DFT results

## WSSe, nanosheet, +2% uniaxial strain in its plane, at right angles to a shortest lattice vector
Stillinger-Weber (force field) results
remark: without LO-TO splitting
ω_max(Γ): 460 cm-1

## titanium tin sulfide (TiSnS₄), nanosheet, +3% biaxial strain in its plane
PBE results
remark: without LO-TO splitting
ω_max(Γ): 327 cm-1

## indium gallium phosphide (In₃GaP₄) (No. 115), -1.6% biaxial strain in the (001) plane
GFN1-xTB (tight binding) results
remark: without LO-TO splitting
ω_max(Γ): 369 cm-1

## WMoTe4, sheet, +2.4% biaxial strain in its plane
PET-MAD-S 1.6 (machine-learned potential) results
remark: without LO-TO splitting
ω_max(Γ): 273 cm-1

## GeSi₇ (No. 215), -2.25% biaxial strain in the (001) plane, other dimensions held
PET-OMat-S (machine-learned potential) results
remark: without LO-TO splitting
ω_max(Γ): 519 cm-1

## CdCuAl2 (P-3m1)
PET-MAD-S 1.6 (machine-learned potential) results
remark: without LO-TO splitting
ω_max(Γ): 290 cm-1

## zirconium(IV) telluride (No. 164), +1% biaxial strain in the (0001) plane
PBE+D3(BJ) results
remark: without LO-TO splitting
ω_max(Γ): 223 cm-1

## SnSi5C6 (P31m)
GFN1-xTB (tight binding) results
remark: without LO-TO splitting
ω_max(Γ): 806 cm-1